DFT results

- monoclinic hafnium oxide, mercury dopant on a hafnium site, N↑ − N↓ equivalent to 1 μB at q = -3 and 0 μB at q = -4, higher-lying local minimum at q = -3: HISS (remark: one charge is never the lowest (negative U); it has rearranged away from the named sites; the host also self-traps holes; such barriers missed their lab check, and real ones can be far lower) Marcus barrier for valence-band hole capture by the -4 charge state 1.45 eV
- TiSi2 [Fddd], 0.2 at.% excess Ti, with a the shortest axis and c the longest: r²SCAN + dilute-defect thermodynamics (remark: this method missed its lab check on diffusion in compounds; a lower path may exist) total effective activation energy along a for diffusion by vacancy pairs (divacancies) at 300 °C, formation plus migration 6.90 eV